Simulation summary

BLYP predicts that In2PAs in P-4m2 has a G_H of 26.31 GPa, a polycrystalline Young's modulus (Hill) of 65.82 GPa, an elastic tensor component C11 of 83.72 GPa, an elastic tensor component C12 of 16.05 GPa, an elastic tensor component C13 of 32.20 GPa and an elastic tensor component C33 of 68.24 GPa.